Simulation summary

tetragonal ordered Ge0.25Si0.75 (space group P-4m2, #115), +2% (100) biaxial strain, out-of-plane dimension fixed by DFT (PBE) -> lowest zone-center optical phonon frequency (negative if imaginary) 129.2 cm-1
HfVN2 (space group Pmmm), -2.25% biaxial strain in the (001) plane, other dimensions held by DFT (PBE) -> mean density of states in a window of roughly ±0.4 eV centred on E_F 0.368 states/eV per atom, max. atomic spin moment m_s 1.641 Bohr magnetons, ⟨σ_∥⟩ (tension positive) -16.49 GPa
B1 LiF, at 20 GPa by GW (G0W0@PBE) -> calculated electronic band gap 15.93 eV [experimental value: LiF (rock-salt, Fm-3m) at ambient pressure: band gap = 14.0 eV (approximate)]
orthorhombic NbSiO4 (space group Cmmm, #65) by DFT-LDA -> calculated electronic band gap 0.00 eV